First-principles data

orthorhombic VLi₃S₂Se₂ (#35) / DFT-r2SCAN / static k value: 4
rhombohedral InCsCl₃ (#148) / DFT-PBEsol / static k value: 14
monoclinic Au₂KCs₃AsP (#6) / DFT-r2SCAN (remark: doubtful) / static k value: 13
Hg3Mg3ZnSe7 (R3) / DFT-PBEsol (remark: doubtful) / static k value: 13
orthorhombic Li₅NI₂ (#71) / DFT-PBEsol / static k value: 8
CaPtH4 (Immm) / DFT-r2SCAN / static k value: 15
monoclinic AgYS₂ (#5) / DFT-PBEsol / static k value: 16
trigonal PtBaSO₆ (#149) / DFT-r2SCAN / static k value: 10
trigonal Rb₃BrI₂ (#164) / DFT-PBEsol / static k value: 5
β′-molybdenum trioxide / DFT-r2SCAN / static k value: 177 [experiment: MoO3 (Pnma): static permittivity = 20 (300 K, average over directions)]
tetragonal CuPS₃ (#136), at 2 GPa / DFT-r2SCAN / static k value: 9
Al3PAs2 (P3m1) / DFT-PBEsol / static k value: 11
orthorhombic PbNa₂Cl₄ (#65) / DFT-r2SCAN / static k value: 9
Al7P4SbAs2 (P1) / DFT-PBEsol / static k value: 11
wurtzite CdTe (P63mc), -0.75% biaxial strain in the (11-20) plane / DFT-PBEsol (remark: doubtful) / static k value: 11 [experiment: unstrained CdTe (zincblende, F-43m): static permittivity = 10.4]
tetragonal ZnK₂MgH₅F (#107) / r²SCAN+D4 / static k value: 11